PBEsol gives Ba$_2$Sr$_2$PbGeS$_8$ (Pm) an average volume per atom of 27.1 Å³/atom.

HSE06 predicts that Mg$_4$ZnSeTe$_4$ (Cm) (under biaxial strain of +0.75% in the (001) plane) has a cell length a of 14.87 angstrom, a lattice constant b of 4.483 angstrom, a unit-cell parameter c of 10.89 angstrom, a density of 3.973 g/cm3, a mean distance to the closest neighbouring atom of 2.675 angstrom and a minimum first-shell coordination distance d$_{min}$ of Zn of 2.501 angstrom.

LDA predicts that Pb$_2$CdSn$_2$S$_5$ (R$\bar{3}$m) (remark: doubtful: the gap is so narrow that the bands may be crossed or inverted) has a theoretical VBM–CBM gap of 0.03 eV.

PBE+U gives Sr$_3$CoVO$_6$ (R$\bar{3}$c) a maximum local spin moment of 2.680 μ_B.